First-principles data

crystal  space group  theory  formation energy [eV per atom]
In<sub>2</sub>TeSe  No. 160  r2SCAN+rVV10  -0.53
AsPO4  R3  r2SCAN+rVV10  -1.85